compound & space group & case & theory & result \\
\hline
Ge2As2Te5 & P-3m1 & -1.2% biaxial strain in the (0001) plane & rVV10 & hole effective mass m_h* harmonically averaged over directions 0.134 m_0 \\
ordered In₀.₅Ga₀.₂₅Al₀.₂₅P & #115 & ε_biax = -1% in the (001) plane & PBEsol & hole effective mass m_h* harmonically averaged over directions 0.209 m_0; strain energy per atom 1.596 meV atom⁻¹; average in-plane stress (σ_xx + σ_yy)/2 (tensile > 0) -1.111 GPa \\